Simulation summary

r2SCAN meta-GGA run on O6SnTiZn2 [R3] finished: mixing energy relative to ZnTiO3 and ZnSnO3 in the R3c structure = 12.47 meV per atom